[r2SCAN] CuCr4TiSe8 (space group F-43m): enthalpy of formation = -0.84 eV per atom
[r2SCAN] PdAuGe2 (space group P-3m1): enthalpy of formation = -0.12 eV per atom
[r2SCAN] Cu2AuSn (space group No. 40): enthalpy of formation = 0.04 eV per atom
[r2SCAN] Ca3Au4 (space group No. 148): enthalpy of formation = -0.82 eV per atom
[r2SCAN] CaMg2Ga6 (space group P6/mmm): enthalpy of formation = -0.23 eV per atom
[r²SCAN+rVV10] K2Na3TlCl6 (space group No. 12): enthalpy of formation = -2.01 eV per atom
[r2SCAN] MnFe3 (space group No. 139): enthalpy of formation = 0.12 eV per atom
[r2SCAN] Mg3Au4Zn (space group No. 123): enthalpy of formation = -0.52 eV per atom
[r2SCAN] Ag9In2Sn (space group No. 123): enthalpy of formation = -0.01 eV per atom
[r²SCAN+U] Nd2CoMnO6 (space group No. 14): enthalpy of formation = -2.80 eV per atom
[r2SCAN] MgCuP (space group No. 216): enthalpy of formation = -0.45 eV per atom
[r2SCAN] Ba2Pd6InSn (space group No. 12): enthalpy of formation = -0.61 eV per atom
[r²SCAN+rVV10] KAgInBr6 (space group P312): enthalpy of formation = -0.95 eV per atom
[r²SCAN+rVV10] Cs6PaO6 (space group R-3): enthalpy of formation = -2.10 eV per atom
[r²SCAN+rVV10] C12H18Cl3NO2Si2Ti (space group No. 2): enthalpy of formation = -0.39 eV per atom
[r2SCAN] Ba7SiO4(BO3)3Br (space group No. 186): enthalpy of formation = -3.07 eV per atom
[r2SCAN] Cu4GeS4 (space group No. 14): enthalpy of formation = -0.33 eV per atom
[r2SCAN] La2NiAuN (space group P4/mmm): enthalpy of formation = -0.89 eV per atom
[r2SCAN] Ca2As2O7 (space group No. 2): enthalpy of formation = -2.28 eV per atom
[r2SCAN] MnCo4 (space group No. 87): enthalpy of formation = 0.02 eV per atom
[r2SCAN] SrLaSi4N7 (space group No. 186): enthalpy of formation = -1.35 eV per atom
[r2SCAN] PdP4 (space group No. 15): enthalpy of formation = -0.18 eV per atom
[r2SCAN] PbYAgF6 (space group No. 163): enthalpy of formation = -3.00 eV per atom
[r2SCAN] Pd4BiAs (space group No. 11): enthalpy of formation = -0.26 eV per atom
[r2SCAN] La5Cu4Ag (space group No. 123): enthalpy of formation = -0.14 eV per atom
[r2SCAN] Ca5Au2Ga (space group I4/mcm): enthalpy of formation = -0.63 eV per atom
[r2SCAN] MgRh4Zn2In (space group No. 123): enthalpy of formation = -0.48 eV per atom
[r²SCAN+rVV10] V3O2Te4 (space group C2/m): enthalpy of formation = -1.10 eV per atom
[r²SCAN+U] Ag2MgNiF6 (space group Fm-3m): enthalpy of formation = -2.30 eV per atom
[r2SCAN] Ba5Mo2N7 (space group No. 2): enthalpy of formation = -1.06 eV per atom
[r2SCAN] RbCN3O6 (space group No. 14): enthalpy of formation = -0.41 eV per atom
[r2SCAN] NiGa2 (space group No. 225): enthalpy of formation = -0.32 eV per atom